We ran r²SCAN on MgPd₈Pt₂ [C2/m] and found that its density of states at the Fermi level is 1.32 per eV per atom. When Ca3La5 [P4/mmm] is calculated with r²SCAN, the formation enthalpy is 0.0 eV per atom. When europium-151 Mössbauer spectra of CeEuCuTeSe₂ [Cmcm] is calculated with r2SCAN+rVV10, the isomer shift (IS) at the Eu site relative to EuF₃ is -12.4 mm/s, the signed quadrupole coupling constant (QCC) of Eu is -10.05 mm/s, the europium electric field gradient (Vzz) is -8.00 ×10²¹ V/m² and the (Vxx − Vyy)/Vzz at the Eu site is 0.02. When Sr3In2Ge3O12 [Ia-3d] is calculated with HSE, the calculated Eg^dir is 4.45 eV and the calculated band-gap energy (incl. SOC) is 4.45 eV.